[RPBE ΔSCF on r2SCAN+rVV10 geometries] uncovered (110) face of tungsten, Si atom (in H7NSi3; bonded to 2 H and N, and to 2 W of the surface; Si-N 1.82 Å, Si-surface W 2.53 to 2.65 Å) of reacted trisilylamine (split into H8NSi3 (on W) and H (on W)), coverage 0.88 per nm² (remark: its lab check passed, but had no case like this; other products may be lower): Si 2p3/2 core-level binding energy (CLBE, Fermi-level reference, aligned to one measured peak) = 100.58 eV
[DFT-HSE06] gallium nitride, pair made of a phosphorus substitutional on nitrogen and a nitrogen-site vacancy (P(N)–V(N)), in the lowest form on its migration path (remark: a rival form or path lies close; not checked against measurements): minimum eigenvalue of the elastic dipole tensor P(q = +1), electron chemical potential at the VBM (positive for a defect that expands the host) = 12.8 eV, intermediate principal component of the defect elastic dipole in charge state +1, Fermi energy at the valence-band maximum, positive for a defect that expands the host = 17.8 eV, largest eigenvalue of the defect force-dipole tensor at charge +1, with the Fermi level at the valence band edge (positive when the defect expands the lattice) = 18.7 eV
[DFT-r2SCAN] cubic yttrium oxide, fluorine substitutional on oxygen (F(O)), charge +1, atom: Y with 5 O at 2.19 to 2.31 Å and 1 F at 2.39 Å, 2.4 Å from the defect: ground-state partial charge on yttrium from Bader analysis = 2.21 e, shift in the QTAIM atomic charge of Y from its value in the defect-free crystal = 0.01 e
[BEEF-vdW on rev-vdW-DF2 geometries] clean Ta(110) single-crystal surface, ordered monolayer of the thiol C6H6S (R-SH → RS* + ½ H2, R = phenyl) (remark: this kind of calculation missed its lab check; at one density or more, a packing with broken molecules is lower, so the layer may not last): grafting density giving the lowest per-molecule energy (of 3.72, 4.35 and 5.21) = 4.35 molecules/nm²
[DFT-HSE06] tetragonal (P42/nmc) Hf0.5Zr0.5O2 with Al on 6.25% of the cation sites, Sc on 6.25% of the cation sites and compensating vacancies on 3.12% of the O sites, stress-free, one quasi-random Hf14Zr14Al2Sc2O62 cell (remark: the same calculation in r2SCAN+rVV10 missed its lab check; the tetragonal cell is distorted, and is tetragonal only on average; the cell is held, and may deform if free; linear only in small fields): mean static dielectric constant at fixed strain = 35.7, smallest principal component of the clamped static dielectric tensor = 22.0, intermediate principal component of the static permittivity tensor (clamped) = 31.9, greatest principal value of the static relative permittivity tensor at zero strain change = 53.1
[rev-vdW-DF2] dissociation of adsorbed HCl into adsorbed Cl and H on Rh(111) with 6.0 preadsorbed I atoms per nm², 1.01 nm² cell (remark: this method missed its lab check on clean surfaces' barriers; any barrier to entering the layer is left out): apparent activation barrier, referenced to the gas-phase reactant = -0.26 eV
[DFT-r2SCAN] amorphous In-Ga-Zn oxide (In:Ga:Zn = 1:3:6), O atom (bonded to 1 In and 3 Zn; 3.21 Å from the defect) at an O vacancy (charge 0; the missing O was bonded to 4 Zn; nearest metals Zn at 1.6 Å, Zn at 1.7 Å, Zn at 1.8 Å, Zn at 1.9 Å and Zn at 2.7 Å) (remark: not checked against measurements; a learned potential made the glass; with the core hole its sign may differ): O 1s BE shift (initial state only) vs. mean O BE of the defect-free film = 0.17 eV, defect-induced initial-state shift in the O 1s binding energy of the same atom = 0.03 eV
[PBEsol at r2SCAN's lattice] silicon, pair made of substitutional aluminum and interstitial fluorine (Al(Si)–Fᵢ), charge 0, C1 symmetry: length of the F–Si bond at the defect center in a supercell of 64 lattice sites with single-k-point sampling = 1.718 Å, length of the Al–F bond at the defect center in a supercell of 64 lattice sites with single-k-point sampling = 1.813 Å
[PW6B95-D3(BJ)//ωB97X-D3(BJ)] gas-phase oxidative addition of N₂H₄ to RhCl(CO) to form Rh(NH₂)₂Cl(CO) (remark: the same calculation in ωB97M-V missed its lab check on transition metals' reaction enthalpies): H(products) − H(reactants) at 298 K = -164.9 kJ mol⁻¹
[CCSD(T)//ωB97X-D3(BJ)] cleavage of the Al(SH)–SH bond in gas-phase Al(SH)₂ (remark: not checked against measurements): BDE at 0 K = 2.24 eV
[r2SCAN+rVV10] adsorbate-free Si(001)-(2×1), reaction SiH3CH3(g) → SiH2CH3* + H* (dissociative adsorption; SiH2CH3 goes to the As atom and H to the Si atom) at the two atoms of one dimer (bare Si and bare As), 2.36 nm² cell: ΔZPE‡ (transition state minus adsorbed state) = -0.02 eV, ZPE contribution to the saddle-point energy relative to the separated reactants = 0.01 eV, zero-point vibrational energy (ZPVE) correction to the adsorption energy of the reactant before it reacts = 0.03 eV, ZPE(product) − ZPE(separated reactants) = 0.05 eV
[RPBE on rescaled rev-vdW-DF2 geometries] Hf_Si in CoSi(100) (Co/Si-terminated, site depth 0.6 Å) (remark: the same calculation in rev-vdW-DF2 missed its lab check on pure metals): E_segr from a like site at 4.4 Å depth to this site (negative if exothermic) = -0.78 eV